DFT results

compound & space group & system & functional & remark & surface energy γ [J m-2] \\
\hline
Pt₂Al₃(101̄0) surface & P3̄m1, #164 & 7.3 Å thin film & DFT (PBE) & doubtful: it includes the strain energy of another functional's geometry & 1.8 \\
V₂WGe₆(001) surface & C222, #21 & 19.9 Å thin film & DFT (LDA) & doubtful: it includes the strain energy of another functional's geometry & 1.7 \\